Simulation summary

At the r2SCAN meta-GGA level, a (001) slab of Ti₃Nb₂ [I4/mmm] (7.3 Å thick layer) shows a nearest-neighbor distance averaged over all atoms of 2.808 angstrom, a slab thickness d between the centres of the outermost atoms of 5.729 angstrom and a minimum nearest-neighbour distance of 2.794 angstrom.